Simulation summary

Within DFT-r2SCAN, Y2BiO in P4/nmm, no. 129 is found to have a r2SCAN square-wire resistivity ρ (w = 8 nm, T = 300 K) of 44.6 uOhm cm.

HoNbB4 in P6/mmm, no. 191 was studied in DFT-r2SCAN, where its r2SCAN square-wire resistivity ρ (w = 8 nm, T = 300 K) equals 22.1 uOhm cm.

Within DFT-r2SCAN, Ti3B2C2 in R-3m, no. 166 is found to have a r2SCAN square-wire resistivity ρ (w = 8 nm, T = 300 K) of 37.9 uOhm cm.

Within DFT-r2SCAN, ScOs2 in P63/mmc, no. 194 is found to have a r2SCAN square-wire resistivity ρ (w = 8 nm, T = 300 K) of 38.2 uOhm cm.

MoZn3 in Pm-3m, no. 221 was studied in DFT-r2SCAN, where its r2SCAN square-wire resistivity ρ (w = 8 nm, T = 300 K) equals 29.9 uOhm cm.

Ti5B4C3 in P-3m1, no. 164 was studied in DFT-r2SCAN, where its r2SCAN square-wire resistivity ρ (w = 8 nm, T = 300 K) equals 38.8 uOhm cm.

Within DFT-r2SCAN, LiCu in R-3m, no. 166 is found to have a r2SCAN square-wire resistivity ρ (w = 8 nm, T = 300 K) of 16.0 uOhm cm.

Dy3NiAl3Ge2 in P-62m, no. 189 was studied in DFT-r2SCAN, where its r2SCAN square-wire resistivity ρ (w = 8 nm, T = 300 K) equals 59.1 uOhm cm.

VCr2Si6 in I4/mmm, no. 139 was studied in DFT-r2SCAN, where its r2SCAN square-wire resistivity ρ (w = 8 nm, T = 300 K) equals 38.6 uOhm cm.

Within DFT-r2SCAN, RbRh2As2 in I4/mmm, no. 139 is found to have a r2SCAN square-wire resistivity ρ (w = 8 nm, T = 300 K) of 32.3 uOhm cm.

Within DFT-r2SCAN, TiV2AlC2 in P63/mmc, no. 194 is found to have a r2SCAN square-wire resistivity ρ (w = 8 nm, T = 300 K) of 23.8 uOhm cm.

RbAg2Au3 in P6/mmm was studied in DFT-r2SCAN, where its r2SCAN square-wire resistivity ρ (w = 8 nm, T = 300 K) equals 24.4 uOhm cm.

NiAs-type PtSn in P63/mmc, no. 194 was studied in DFT-r2SCAN, where its r2SCAN square-wire resistivity ρ (w = 8 nm, T = 300 K) equals 16.3 uOhm cm.

Within DFT-r2SCAN, Lu3Sc4MgIr8 in Pm-3m, no. 221 is found to have a r2SCAN square-wire resistivity ρ (w = 8 nm, T = 300 K) of 15.0 uOhm cm.

CoNi3Be4 in Im-3m, no. 229 was studied in DFT-r2SCAN, where its r2SCAN square-wire resistivity ρ (w = 8 nm, T = 300 K) equals 26.6 uOhm cm.

ScV3B8 in P6/mmm, no. 191 was studied in DFT-r2SCAN, where its r2SCAN square-wire resistivity ρ (w = 8 nm, T = 300 K) equals 21.9 uOhm cm.

CaNi2Cu2Al in Cmmm, no. 65 was studied in DFT-r2SCAN, where its r2SCAN square-wire resistivity ρ (w = 8 nm, T = 300 K) equals 15.3 uOhm cm.

Ta2Se in C2/m was studied in DFT-r2SCAN, where its r2SCAN square-wire resistivity ρ (w = 8 nm, T = 300 K) equals 82.6 uOhm cm.

TbBeGeH in P4/nmm, no. 129 was studied in DFT-r2SCAN, where its r2SCAN square-wire resistivity ρ (w = 8 nm, T = 300 K) equals 109.6 uOhm cm.

NbBe2C2 in P-3m1, no. 164 was studied in DFT-r2SCAN, where its r2SCAN square-wire resistivity ρ (w = 8 nm, T = 300 K) equals 35.3 uOhm cm.

Within DFT-r2SCAN, ScVB4 in P6/mmm, no. 191 is found to have a r2SCAN square-wire resistivity ρ (w = 8 nm, T = 300 K) of 23.5 uOhm cm.

Sc4In4N in P4/mmm was studied in DFT-r2SCAN, where its r2SCAN square-wire resistivity ρ (w = 8 nm, T = 300 K) equals 47.5 uOhm cm.

Within DFT-r2SCAN, Mg2TiN2 in P-3m1 is found to have a r2SCAN square-wire resistivity ρ (w = 8 nm, T = 300 K) of 22.6 uOhm cm.

Within DFT-r2SCAN, Hf4Ni3CuSn4 in P-43m, no. 215 is found to have a r2SCAN square-wire resistivity ρ (w = 8 nm, T = 300 K) of 45.2 uOhm cm.

Within DFT-r2SCAN, TbB2C in Pbam, no. 55 is found to have a r2SCAN square-wire resistivity ρ (w = 8 nm, T = 300 K) of 41.1 uOhm cm.

AcB4 in P4/mbm was studied in DFT-r2SCAN, where its r2SCAN square-wire resistivity ρ (w = 8 nm, T = 300 K) equals 41.1 uOhm cm.

Y2Au3Al5 in Cmc21, no. 36 was studied in DFT-r2SCAN, where its r2SCAN square-wire resistivity ρ (w = 8 nm, T = 300 K) equals 24.4 uOhm cm.

Within DFT-r2SCAN, LiRh2As in Fm-3m is found to have a r2SCAN square-wire resistivity ρ (w = 8 nm, T = 300 K) of 54.3 uOhm cm.

DyAlB4 in Pbam, no. 55 was studied in DFT-r2SCAN, where its r2SCAN square-wire resistivity ρ (w = 8 nm, T = 300 K) equals 18.3 uOhm cm.

Within DFT-r2SCAN, Y4InN3 in P63/mmc is found to have a r2SCAN square-wire resistivity ρ (w = 8 nm, T = 300 K) of 33.8 uOhm cm.

Within DFT-r2SCAN, Ti5HgB8 in R-3m, no. 166 is found to have a r2SCAN square-wire resistivity ρ (w = 8 nm, T = 300 K) of 30.2 uOhm cm.

ZrMoGe in Cmce, no. 64 was studied in DFT-r2SCAN, where its r2SCAN square-wire resistivity ρ (w = 8 nm, T = 300 K) equals 69.4 uOhm cm.